DFT results

According to vdW-DF3-opt2, LaThI6 (R3) has a net magnetic moment μ of 0.1 μ_B/atom.

At the r²SCAN+rVV10 level, tantalum mononitride (P-62m) shows a ΔHf of -1.4 eV atom⁻¹. Measurements on TaN (phase not stated) find a formation enthalpy of -252.3 kJ/mol (298 K).

At the r²SCAN+rVV10 level, uranium oxide tetrafluoride (R3m) shows a ΔHf of -3.5 eV atom⁻¹. Measurements on UOF4 (phase not stated) find a formation enthalpy of -1924.6 kJ/mol (298.15 K).

At the r²SCAN+rVV10 level, Ba2PCl (R-3m) shows a ρ of 4.07 g/cm3, an energy above the lowest-energy combination of other phases of -36 meV per atom and a cohesive energy of 4.32 eV atom⁻¹. As measured, it has a density of 4.01 g/cm³ (anti-α-NaFeO2 type).

According to DFT-r2SCAN, CeNiSi (P63/mmc) has a ΔHf of -0.7 eV atom⁻¹.

According to DFT-r2SCAN, CuNbF6 (P312) has a mean atomic volume of 13 Å³/atom.

At the r²SCAN+rVV10 level, HgSb2S4 (C2/m) shows a mean atomic volume of 27 Å³/atom.

According to DFT-r2SCAN, CaAc3H11 (R3m) has a net magnetic moment μ of 0.0 μ_B/atom.